DFT results

According to HSE06, a neutral Ba vacancy in BaZrP2 (R-3m) (28-atom cell) has a density of states within about 0.4 eV of the Fermi level of 0.286 states/eV per atom.